Computed values

formula, space group, case, method, remark, result
the gas-phase reaction [B(vinyl)3]2 → 2 B(vinyl)3, -, -, ωB97M(2)//PBE0-D3(BJ), not checked against measurements; the dimer is a loose pair, dissociation enthalpy at 298 K 15.3 kJ mol⁻¹
beta-Si3N4, -, "H–Si defect pair (H_{i}–Si_{N}), charge -1, spin 1/2, on the N site with 3 Si at a mean 1.74 Å, about C1 symmetry, nucleus: Si with 4 N at 1.70 to 1.74 Å, 4.05 Å from the atom with the most spin", HSE06, this charge is never the stable one; the isotropic part lacks core polarization, isotropic hyperfine constant a(²⁹Si) -17.5 MHz; A_dip(²⁹Si) (A∥ = A_iso + 2A_dip) -0.81 MHz
Al(CH2CHCH2)(CH3) on Al/Rh-terminated RhAl(110), -, -, r²SCAN+rVV10//rev-vdW-DF2, the same calculation in rev-vdW-DF2 missed its lab check, formation energy referenced to solid Al and gas-phase CH4 and H2 1.88 eV
aqueous [Ru(C4H4O5)(H2O)4]⁺, -, "octahedral, doublet, ligand bound by 1 alcohol O and 1 carboxyl O, protonated at carboxyl O; ligand, in any protonation state: L-malate", B3LYP-D4/C-PCM with no outer waters, -, bond length from Ru to the ligand's alcohol O 1.911 Å; r(Ru–O_carboxyl) 2.037 Å; shortest bond distance between ruthenium and an aqua ligand 2.059 Å; longest Ru–OH2 bond length 2.143 Å
Ga2 Ir1 Li1, "Fm-3m, No. 225", "single-crystalline, (111) top surface, I ∥ [10-1], specularity parameter p = 0 at all surfaces", r²SCAN + a Boltzmann size-effect model, not checked against measurements; its bulk resistivity comes from a calculation that missed its lab check, square-wire resistivity at 295 K and 5 nm linewidth 33.9 uOhm cm; square-wire resistivity at 295 K and 10 nm linewidth 25.5 uOhm cm; square-wire resistivity at 295 K and 20 nm linewidth 21.3 uOhm cm
B1 MgO, -, Ag interstitial (Ag_{i}), DD-RSH-CAM, a lower state may be missing; less sure for a partly filled d or f shell; the carriers may be the host's own; a charge may not be stable; the host's gap may be too wide; this method missed its lab check, E(3+/2+) - E_VBM 1.36 eV; E_CBM - E(3+/2+) 7.17 eV
amorphous In-Zn-O with In:Zn = 2:1, -, "In atom (bonded to 6 O at 2.11 to 2.27 Å), defect-free quenched configuration #1", HSE06 on r²SCAN geometries, "such values missed their lab check, which had only other elements; a learned potential made the glass", QCC C_Q for In-115 201 MHz
Ti vacancy on Al/Ti-terminated L10 TiAl(110), -, surface reconstruction not considered, PBEsol, the same calculation in r2SCAN missed its lab check on pure metals' adatoms; uses lower magnetic states in which it wasn't relaxed, "migration energy barrier in the [1-10] direction 1.94 eV; activation energy for diffusion along [1-10] (formation + migration), stoichiometric crystal at 300 °C 3.07 eV; migration energy barrier transverse to [1-10] 1.85 eV; E_f + E_m, diffusion ⊥ [1-10], stoichiometric, 300 °C 2.98 eV"
amorphous ZrO2 on amorphous Al2O3, -, Zr atom (bonded to 1 H at 1.89 Å and 6 O at 2.08 to 2.33 Å; bonded to the added H; 1.6 Å into the amorphous ZrO2 from the interface) at interstitial H (charge -1; 0.3 Å into the amorphous ZrO2 from the interface) in a stack, PBEsol ΔSCF on HSE06 geometries, atoms' shifts narrowly missed their lab check; one small model of the interface, "Zr 3d binding energy shift with respect to the same atom without the defect -0.59 eV; initial-state contribution to the Zr 3d core-level shift relative to the same atom without the defect -0.49 eV; ΔE_B^final(Zr 3d), screening term only, vs. the same atom without the defect -0.10 eV"
gas-phase dissociative electron attachment e⁻ + In(CH2Ph)Cl2 → InCl2 + CH2Ph⁻, -, -, ωB97M-V//ωB97X-D3(BJ), not checked against measurements, thermodynamic threshold (T = 0 K) 1.31 eV
amorphous In-Ga oxide (In:Ga = 1:1), -, "O atom (bonded to 2 In and 2 Ga; 3.63 Å from the defect) at interstitial H (charge +1; as a hydroxyl; nearest metals Ga at 2.4 Å, Ga at 2.5 Å, In at 2.5 Å, In at 2.6 Å and Ga at 3.1 Å)", r2SCAN, such values missed their lab check; a learned potential made the glass, ¹⁷O NMR quadrupolar coupling parameter C_Q 1.45 MHz; asymmetry parameter η of the electric field gradient tensor 0.73
gas-phase ligand-exchange reaction NbCl5 + Al(CH3)3 → Nb(CH3)Cl4 + Al(CH3)2Cl, -, -, PW6B95-D3(BJ)//ωB97X-D3(BJ), not checked against measurements, "ΔH_TS (298 K, singlet, step 2 of 2, vs. separated reactants) -69.3 kJ mol⁻¹"
gaseous RhS, -, name: rhodium monosulfide, ωB97M-V//ωB97X-D3(BJ), -, energy change of the cation on relaxation from the neutral geometry -0.05 eV; energy change of the anion on relaxation from the neutral geometry -0.02 eV
2H-WS2, "P6_3/mmc, No. 194", O on the S site (OS), r²SCAN+rVV10 with HSE06 band edges, -, stable dopant charge state q (the only one) 0.00 e
gaseous TeI, -, name: tellurium monoiodide, B2GP-PLYP-D3(BJ)//ωB97X-D3(BJ), not checked against measurements, vertical IE 8.32 eV; IP_ad 8.35 eV; adiabatic electron affinity E_ea 2.30 eV
monoclinic (P21/c) HfO2 with Ca on 6.25% of the cation sites and compensating vacancies on 3.12% of the O sites, -, "clamped to the polar phase's (001) plane at +2% biaxial strain, in its own lowest orientation, one quasi-random Hf30Ca2O62 cell", r2SCAN, not checked against measurements, "ε_r^S (static, mean) 17.4; low-frequency clamped dielectric constant normal to the film, long and twofold axes in-plane 19.3; mean high-frequency relative permittivity 4.42; lowest eigenvalue of the clamped static dielectric tensor 15.1; intermediate principal static κ at fixed strain 17.7; largest principal static dielectric constant at fixed strain 19.4"
CoCp(CO)2 adsorbed on bare Co(0001), -, 1.19 intact molecules per nm², r²SCAN+rVV10, -, nearest adsorbate Co–surface Co bond distance 2.48 Å; shortest adsorbate–surface O–Co distance 2.14 Å; shortest adsorbate–surface C–Co distance 2.02 Å; largest adsorption-induced change in Co-C bond length 0.154 Å; largest adsorption-induced change in C-O bond length 0.081 Å; largest change in C-C bond length on adsorption -0.013 Å
"Si(OSiH3)2(SiH3)-SiH3 + OH⁻ reaction in water (Si-Si cleavage, cluster model of Si under native SiO_x)", -, "3 added explicit waters, c(etchant) = 1 mol/L, along the associative path", ωB97M-V/SMD//B3LYP-D4, "this method missed its lab check; in ωB97M-V/SMD it lies below a neighboring minimum, so is no barrier from that side", Gibbs free energy of the first transition state (Si-O bond formation and H transfer) relative to the separated reactants at 25 °C 34.5 kJ mol⁻¹
amorphous InGaZnO4 (cooled at 270 K/ps), -, "O atom (bonded to 2 Ga and 1 Zn; to 2 Ga and 2 Zn without the defect; 2.62 Å from the defect) at an O vacancy holding one H (charge +1; as H on metal; the missing O was bonded to 1 In, 1 Ga and 1 Zn; nearest metals Ga at 1.8 Å, Zn at 1.9 Å, In at 2.2 Å, Zn at 3.2 Å and Ga at 3.2 Å)", LAK on r²SCAN geometries, such values missed their lab check; a learned potential made the glass, ¹⁷O NMR quadrupolar coupling parameter C_Q 5.59 MHz
"amorphous multicomponent oxide with In, Ga and Zn cations in a mole ratio of 3:2:1", -, "In atom (bonded to 5 O; 3.39 Å from the defect) at an O vacancy holding one H (charge +1; as H on metal; the missing O was bonded to 2 In and 2 Ga; nearest metals Ga at 2.1 Å, In at 2.2 Å, In at 2.2 Å, Ga at 2.4 Å and In at 3.5 Å)", LAK on r²SCAN geometries, "such values missed their lab check, which had only other elements; a learned potential made the glass", QCC C_Q for In-115 132 MHz
gas-phase reaction SbBr3 + NH3 → SbBr2(NH2) + HBr, -, -, CCSD(T)//ωB97M-V, not checked against measurements; the saddle lies below the separated products; the barrier from the reactants' complex may be much higher, single-step enthalpy of the transition state relative to separated reactants at 298 K 51.9 kJ mol⁻¹
reaction of the F⁻ anion with Si(OH)3–OSiH3 (model compound for SiO2) that cleaves the Si–O linkage in water, -, "4 added explicit waters, c(etchant) = 1 mol/L, along the associative path", ωB97M-V/C-PCM//B3LYP-D4, this method missed its lab check, ΔG‡ at 25 °C (maximum rise in G from the reactants or any prior minimum) 51.7 kJ mol⁻¹; log10 of the pseudo-first-order Eyring rate constant per bond in s⁻¹ at 25 °C and 1 mol/L etchant 3.7
gaseous Hg(g) atom, -, lowest-energy spin-unrestricted solution found, scalar-relativistic r²SCAN, -, net number of unpaired spins 0.00; highest occupied orbital energy -7.01 eV
"hydrogenated amorphous silicon, with 10% H (modelled as H12Si108)", -, "reaction Si-Si + H2 → Si-H + H-Si of one molecule with one Si-Si bond, lowest found in a search over such bonds", rev-vdW-DF2 on r²SCAN+rVV10 geometries, the same calculation in r2SCAN+rVV10 missed its lab check on reaction energies; a learned potential made the glass; some cells of the glass have a lower form, reaction energy relative to the gas-phase molecule and the pristine glass (negative = exothermic) -1.13 eV
ZB GaAs, -, "Be on the Ga site (BeGa), charge -1, Td symmetry, local vibrational mode: the only one, 3-fold degenerate", r2SCAN, -, harmonic frequency 468 1/cm; harmonic frequency calculated in the 64-atom host supercell with one k-point 469 1/cm
surface reaction BCl2_ads → BCl_ads + Cl_ads on single-crystal Mo(111), -, -, r²SCAN+rVV10//rev-vdW-DF2, the same calculation in rev-vdW-DF2 missed its lab check, forward activation barrier from the adsorbed reactant 0.10 eV
titanium at the Σ9 (221)[1-10] symmetric tilt grain boundary in fcc rhodium, -, A = 0.87 nm² per solute, r2SCAN, only its sign was checked against measurements; the host has moments that may be an artifact, "Rice-Wang change in cleavage work per impurity atom (negative when embrittling), impurity at its minimum-energy site on either cleaved surface -0.26 eV; work of separation with solute minus that without, per area (solute at the most stable site of either fracture surface) -0.05 J m⁻²"
α-cristobalite SiO2(101) surface with 4.9 single silanol groups per nm², -, "O atom (in C9H24HfN3O3; bonded to H and O) of the adsorbed product of the step O-Hf(NEtMe)3* + O3 → O-Hf(NEtMe)2(NMeCHMe-OOOH)* (earlier: Hf(NEtMe)4 binds at O-H and loses NEtMe as HNEtMe), surface concentration Γ = 0.61 nm⁻²", PBEsol ΔSCF on r²SCAN+rVV10 geometries, "its lab check passed, but had no case like this; the product may have lower forms; less sure, as electrons probably drifted into a level that the hole pulls down", "O 1s core-level binding energy (CLBE, from the surface's pre-adsorption vacuum level, aligned to one measured peak) 539.60 eV; XPS chemical shift of O 1s from the substrate component 1.65 eV"
N2 O1 Si2, "Cmc2_1, No. 36", "O–N defect pair (ON–NO), charge 0, C1 symmetry, atom: the defect's N, with 2 Si as neighbours", r2SCAN, -, bond angle θ(Si-N-Si) 144 °
transfer of one chlorine atom from adsorbed Al(acac)Cl2 to the Al/Co-terminated CoAl(110) surface to form adsorbed Al(acac)Cl, -, acac: acetylacetonate, harmonic transition-state theory on optB88-vdW//rev-vdW-DF2, the same calculation in rev-vdW-DF2 missed its lab check on barriers; the program warned about an electronic state; the saddle has no imaginary mode on a rigid slab, "lg(k_rev/s⁻¹) at 300 °C, site-normalised, unit coverages 8.3"
"near-interface V_Si in the Si(001)/SiO2 system, interface model 3", -, "Δz = 2.0 Å into Si from interface 2, site with coordination 4 (all Si)", TASK, one site in one model; one charge is only metastable; the defect moves or rebonds away from this site; includes a wider rearrangement of the stack; not converged with the cell's size; the same calculation in HSE06 missed its lab check, energy of the +1/0 charge transition level above the valence-band maximum of silicon -1.56 eV; energy of the 0/-1 charge transition level above the valence-band maximum of silicon 1.13 eV; energy of the 0/-2 charge transition level above the valence-band maximum of silicon 1.24 eV; energy of the -1/-2 charge transition level above the valence-band maximum of silicon 1.35 eV
α-GeTe, -, Fe on the Ge site (FeGe), HSE06, "spin-orbit coupling matters here, and is left out; less sure for a partly filled d or f shell; a charge may not be stable; this method missed its lab check", E(0/-) - E_VBM 0.67 eV; E_CBM - E(0/-) 0.06 eV